Calculated properties

* Mg2OSe [Pmmn], holes: HSE06 + SOC Seebeck coefficient at 300 K and a carrier concentration of 1e+18 cm⁻³ 612 μV/K, Seebeck coefficient at 300 K and a carrier concentration of 1e+19 cm⁻³ 413 μV/K, Seebeck coefficient at 300 K and a carrier concentration of 1e+20 cm⁻³ 218 μV/K, Seebeck coefficient at 300 K and a carrier concentration of 1e+21 cm⁻³ 44 μV/K